First-principles data

PBEsol gives Ti₄AlO₂S (P6̄m2) a bulk modulus of 175 GPa.
MACE-MPA-0+D3(BJ) (machine-learned potential) gives SrCaCd₄O₆ (C2) a bulk modulus of 111 GPa.
PBEsol gives HfGeN₂O (I4mm) a bulk modulus of 147 GPa.
PET-OMat-S (machine-learned potential) gives YRuIrGa2 (I-4m2) a bulk modulus of 127 GPa.
PBEsol predicts that YRhIn₂ (Cmcm) has a bulk modulus of 99 GPa.
PBEsol gives In2GaAlSb3P (P1) a bulk modulus of 53 GPa.
PBEsol predicts that VTiSiC₃ (P3m1) has a bulk modulus of 199 GPa.
PET-OMat-S (machine-learned potential) predicts that Y3As2Bi (P-3m1) has a bulk modulus of 65 GPa.
HSE06 gives Zr₃VC₄ (Cmmm) a bulk modulus of 254 GPa.
SevenNet-0+D3(BJ) (machine-learned potential) gives LuGa₂N₃ (Imm2) a bulk modulus of 150 GPa.
PBEsol predicts that SrIn₂SnO₆ (R3) has a bulk modulus of 140 GPa.
PBEsol predicts that Hf₂W₃VC₆ (P3m1) has a bulk modulus of 327 GPa.